formula, space group, case, functional, remark, result
wet-etch step in which aqueous OH⁻ breaks the Si-Ge bond of the SiGe cluster model SiF3-Ge(GeH3)3, -, "3 additional explicit water molecules, 1 M etchant, associative mechanism", ωB97M-V/SMD//B3LYP-D4, "this method missed its lab check; no saddle was found, so a constrained structure stands in for it", "Gibbs energy of the first transition state relative to the separated reactants (Si-O forms and H transfer, 25 °C) 37.4 kJ/mol"
W2C, P-31m, "O migration by the interstitial mechanism, in the fastest direction, within the (001) plane, under 1 bar each of H2O and H2, as if the solution stayed dilute and no compound formed", r2SCAN+rVV10 + harmonic transition-state theory on rescaled r2SCAN geometries and vibrations, not checked against measurements, log10 of the permeability in atoms/(m s) (100 °C) -17.5; log10 of the permeability in atoms/(m s) (400 °C) -0.9; log10 of the permeability in atoms/(m s) (800 °C) 6.9
Ta (tantalum metal), No. 229, "randomly distributed Ge_Ta substitutional defects, c = 12.0/100 per lattice site", DFT-PBEsol, -, typical distance from Ge to the nearest Ge 3.33 Å; typical distance from Ge to the nearest Ta 2.73 Å; typical distance from Ta to the nearest Ta 2.78 Å
VSi2, P6222, "interstitial He, another low site, He next to 2 V and 2 Si, 1.50 Å from the nearest ideal Si site", DFT-r2SCAN, not checked against measurements, "relative energy (above r2SCAN's most stable site, which has He next to 1 V and 2 Si; without zero-point energy) 0.06 eV"
clean RuO2(110), -, "etch step CH3F(g) → CH3 (on 1 Ru) + F (on 1 Ru) (CH3F breaking its C-F bond), surface area of 1.18 nm² per cell", r2SCAN+rVV10, not checked against measurements; r2SCAN+rVV10's magnetism here may be an artefact, activation barrier (from the adsorbed state) 1.41 eV; transition-state energy (relative to the separated reactants) 0.48 eV; reverse barrier 1.45 eV
ZB AlN containing 8.33% magnesium and 8.33% tin (cation basis), -, "σ = 0, single SQS configuration, Al40Mg4Sn4N48", r2SCAN+rVV10, -, volume per cation site 21.82 Å³
clean Cu(111) surface, -, "N atom (in C6H18N3Sn; bonded to 2 C and Sn; one of 2 alike) of reacted Sn(NMe2)4 (split into C6H18N3Sn (on Cu) and C2H6N (on Cu)), at a coverage of 0.67/nm²", PBEsol ΔSCF on r2SCAN+rVV10 geometries, "its lab check passed, but had no case like this; other products may be lower", "core-level N 1s binding energy (from the Fermi level, calibrated to one measured line) 397.64 eV"
the gas-phase ligand exchange IrHF5 + AlH3 → IrH2F4 + AlH2F, -, -, ωB97M-V//ωB97X-D3(BJ), not checked against measurements; strong spin-orbit coupling is left out, "transition-state enthalpy at 298 K (relative to the separated reactants, quartet path, step 1 of 2) -296.9 kJ/mol"